Simulation summary

formula & case & functional & remark & specific surface energy (mean of both faces, relative to the crystal and free O2 at 0 K) [J m⁻²] & relative energy ΔE taking the bulk m-phase (P21/c) and isolated O$_2$ at 0 K as zero [meV per cation] & parent bulk phase energy with the monoclinic (P21/c) bulk set to zero [meV per cation] & E$_{ads}$ per O bound as peroxide (vs. bare film + O$_2$, negative if favorable) [eV] & change in ionization potential relative to the bare film (from the bulk VBM, averaged over both surfaces) [eV] \\
\hline
vacuum-separated HfO$_2$ (100) slab containing 6 cation planes and constructed from the non-centrosymmetric orthorhombic structure (space group Pca2_1) & polar direction c, surface excess of 2 O per 25 Å² on each side, as peroxo species & one-shot HSE06 on r²SCAN+rVV10 orbitals and geometries & not checked against measurements & 2.2 & 660.3 & 71.9 & 0.558 & 1.09 \\